First-principles data

crystal & symmetry & case & functional & remark & ⁹¹Zr anisotropic hyperfine coupling constant b (A∥ = a + 2b) [MHz] \\
\hline
HfZrO4 & Pc & Al on Zr's site next to W on Hf's site, polar orthorhombic phase, Hf and Zr in alternate (001) planes, charge -1, spin 1, about C1 symmetry, nucleus: Zr with 7 O at 2.04 to 2.28 Å, 3.46 Å from the atom with the most spin & DD-PBE0 on HSE06 geometries & hardly checked against measurements for such a metal; the isotropic part lacks core polarization & -0.36 \\
monoclinic zirconia & P2₁/c & In_{Zr} defect, charge 0, spin 1/2, about C1 symmetry, nucleus: Zr with 7 O at 2.06 to 2.28 Å, 2.13 Å from the atom with the most spin & DD-PBE0 on HSE06 geometries & a lower, rearranged state exists; the isotropic part lacks core polarization & 0.45 \\
low quartz (silica) & - & (Oᵢ–Zr_{Si}) defect complex, charge +1, spin 1/2, about C1 symmetry, nucleus: Zr with 6 O at 1.89 to 2.52 Å, part of the defect, 2.32 Å from the atom with the most spin & HSE & the isotropic part lacks core polarization & -0.40 \\
HfO2 & Pca21 & Y on Hf's site next to Zr on Hf's site, charge 0, spin 1/2, about C1 symmetry, nucleus: Zr with 7 O at 2.04 to 2.25 Å, part of the defect, 4.38 Å from the atom with the most spin & PBEsol on HSE06 geometries & the electron may be partly the host's own; the isotropic part lacks core polarization & -0.22 \\
zircon-type ZrSiO₄ & - & (Y_{Zr}–Y_{Zr}) defect complex, charge -1, spin 1/2, about Cs symmetry, nucleus: Zr with 8 O at 2.12 to 2.30 Å, 4.1 Å from the atom with the most spin & HSE & the isotropic part lacks core polarization & -0.24 \\